{"compound": "gas-phase dissociation Nb(NtBu)Br⁻ → Nb(NtBu) + Br⁻", "method": "ωB97M-V//ωB97X-D3(BJ)", "remark": "not checked against measurements", "dissociation energy at 0 K [eV]": 2.34}
{"compound": "Cl atom loss from gas-phase C₂Cl₄⁻ to give CCl₂CCl⁻", "system": "parent molecule: tetrachloroethylene", "method": "ωB97M-V//ωB97X-D3(BJ)", "remark": "not checked against measurements", "dissociation energy at 0 K [eV]": 1.79}
{"compound": "the gas-phase dissociation SnClI2⁻ → SnClI + I⁻", "method": "ωB97M-V//ωB97X-D3(BJ)", "remark": "not checked against measurements", "dissociation energy at 0 K [eV]": 1.87}
{"compound": "the gas-phase dissociation ZnMe(StBu)⁻ → ZnMe⁻ + StBu", "method": "ωB97M-V//ωB97X-D3(BJ)", "remark": "not checked against measurements", "dissociation energy at 0 K [eV]": 2.69}